First-principles data

GGA-PBEsol run on NbN [I41md], (110) surface, 5.1 Å film finished: mean nearest-neighbour (NN) spacing = 2.111 angstrom, slab thickness d between the centres of the outermost atoms = 3.985 angstrom, minimum atomic pair distance r_min = 2.090 angstrom
GGA-PBEsol run on (10-10) wurtzite CdTe surface, film 4.0 angstroms in thickness finished: mean nearest-neighbour (NN) spacing = 2.755 angstrom, slab thickness d between the centres of the outermost atoms = 2.092 angstrom, minimum atomic pair distance r_min = 2.755 angstrom
GGA-PBEsol run on (100) NiCo2Si6 surface [Immm], film 5.6 angstroms in thickness finished: mean nearest-neighbour (NN) spacing = 2.286 angstrom, slab thickness d between the centres of the outermost atoms = 3.775 angstrom, minimum atomic pair distance r_min = 2.276 angstrom
GGA-PBEsol run on (001) ZrGeSi surface [C2/c], film 4.5 angstroms in thickness finished: mean nearest-neighbour (NN) spacing = 2.551 angstrom, slab thickness d between the centres of the outermost atoms = 2.362 angstrom, minimum atomic pair distance r_min = 2.404 angstrom
GGA-PBEsol run on (100) ZnCdMgO3 surface [Imm2], film 8.3 angstroms in thickness finished: mean nearest-neighbour (NN) spacing = 1.970 angstrom, slab thickness d between the centres of the outermost atoms = 6.852 angstrom, minimum atomic pair distance r_min = 1.874 angstrom
GGA-PBEsol run on (10-10) AgNi surface [R-3m], film 6.2 angstroms in thickness finished: mean nearest-neighbour (NN) spacing = 2.493 angstrom, slab thickness d between the centres of the outermost atoms = 5.144 angstrom, minimum atomic pair distance r_min = 2.359 angstrom
GGA-PBEsol run on (010) SnS surface [Pnma], film 8.1 angstroms in thickness finished: mean nearest-neighbour (NN) spacing = 2.555 angstrom, slab thickness d between the centres of the outermost atoms = 5.909 angstrom, minimum atomic pair distance r_min = 2.510 angstrom
LDA run on InGaAsSb [P3m1], (11-20) surface, 8.5 Å film finished: mean nearest-neighbour (NN) spacing = 2.530 angstrom, slab thickness d between the centres of the outermost atoms = 7.529 angstrom, minimum atomic pair distance r_min = 2.418 angstrom
GGA-PBEsol run on (001) SnMnCu2 surface [Cmcm], film 4.3 angstroms in thickness finished: mean nearest-neighbour (NN) spacing = 2.597 angstrom, slab thickness d between the centres of the outermost atoms = 2.640 angstrom, minimum atomic pair distance r_min = 2.543 angstrom
GGA-PBEsol run on Te, (0001) film, about 14 Å thick, with S for the outermost Te finished: mean nearest-neighbour (NN) spacing = 2.581 angstrom, out-of-plane distance between the outermost atoms = 10.36 angstrom, nearest-neighbour separation between a substitutional atom and the host film = 2.342 angstrom
GGA-PBE run on Na2Zn [I4/mcm], (101) surface, 4.5 Å film finished: mean nearest-neighbour (NN) spacing = 2.904 angstrom, slab thickness d between the centres of the outermost atoms = 3.187 angstrom, minimum atomic pair distance r_min = 2.500 angstrom
GGA-PBEsol run on Ti2Co4AgAl [Cmmm], (100) surface, 9.1 Å film finished: mean nearest-neighbour (NN) spacing = 2.439 angstrom, slab thickness d between the centres of the outermost atoms = 8.157 angstrom, minimum atomic pair distance r_min = 2.345 angstrom